Computed values

Mg₂Sr₂Ge₃ (Cmcm, orthorhombic) was studied in r²SCAN, where its net spin moment equals 0.0 μB per atom.
SnZn₂LiO₄ (I4̄2m, tetragonal) was studied in r²SCAN, where its net spin moment equals 0.0 μB per atom.
Within vdW-DF3-opt2, As3Te2 (R-3m) is found to have a net spin moment of 0.0 μB per atom.
Within HSE06, CrMo₂B₆P₁₂ (P6̄2m, hexagonal) is found to have a net spin moment of 0.0 μB per atom.
Within r2SCAN+U, Sc2WO6 (P42/mnm) is found to have a net spin moment of 0.0 μB per atom.
BiNaO₂ (C2/c, monoclinic) was studied in r2SCAN+rVV10, where its net spin moment equals 0.0 μB per atom.
Ir₈V₃NbSc₄Sb₈ (P4̄, tetragonal) was studied in r²SCAN, where its net spin moment equals 0.0 μB per atom.
Within r²SCAN, K4TeO5 (I4) is found to have a net spin moment of 0.0 μB per atom.
Within r²SCAN, InZnCu₅Zr₃ (R3m, rhombohedral) is found to have a net spin moment of 0.0 μB per atom.
Within r²SCAN, ScPdTe (F4̄3m, cubic) is found to have a net spin moment of 0.0 μB per atom.
AlTiBO5 (P-1) was studied in r2SCAN+U, where its net spin moment equals 0.0 μB per atom.
MoTeSe (Pbca, orthorhombic) was studied in HSE06, where its net spin moment equals 0.0 μB per atom.
CuBiTeSe (R3m, rhombohedral) was studied in PBEsol, where its net spin moment equals 0.0 μB per atom.
Al₃In₂Sb₅ (C2, monoclinic) was studied in r2SCAN+rVV10, where its net spin moment equals 0.0 μB per atom.
Within r²SCAN, Nb₇BaO₉ (P4/mmm, tetragonal) is found to have a net spin moment of 0.0 μB per atom.
Within LAK, K4MgP14 (P-1) is found to have a net spin moment of 0.0 μB per atom.
Ir₄Si₅ (P2₁/m, monoclinic) was studied in r²SCAN, where its net spin moment equals 0.0 μB per atom.
Within r²SCAN, Ta₅CN₄ (Amm2, orthorhombic) is found to have a net spin moment of 0.0 μB per atom.
Be₂PH (Pmc2₁, orthorhombic) was studied in r2SCAN+rVV10, where its net spin moment equals 0.0 μB per atom.
Within r²SCAN, Ti3Nb2C3N2 (R-3m) is found to have a net spin moment of 0.0 μB per atom.
AlInSb₂ (I4̄2d, tetragonal) was studied in r²SCAN, where its net spin moment equals 0.0 μB per atom.
WOF₄ (I4, tetragonal) was studied in r²SCAN, where its net spin moment equals 0.0 μB per atom.
Within r²SCAN, Y2O(TeO3)2 (P42/ncm) is found to have a net spin moment of 0.0 μB per atom.
Within PBEsol, Zr₃InSe₄ (Pm3̄m, cubic) is found to have a net spin moment of 0.0 μB per atom.